DFT results

| Crystal | Case | Method | Remark | Result |
|---|---|---|---|---|
| splitting of CCCHCO* into co-products CHCO* and C2* on the (110) face of molybdenum | - | optB88-vdW//rev-vdW-DF2 | the same calculation in rev-vdW-DF2 missed its lab check | activation barrier from the adsorbed reactant 0.81 eV |
| reaction Ru(tmm)(CO)3* → Ru(CH2C(CH)CH2)(CO)3* + H* on Ru(0001) | tmm: trimethylenemethane | optB88-vdW//rev-vdW-DF2 | the same calculation in rev-vdW-DF2 missed its lab check | activation barrier from the adsorbed reactant 0.49 eV; energy of the transition state relative to the gas-phase reactant -2.73 eV |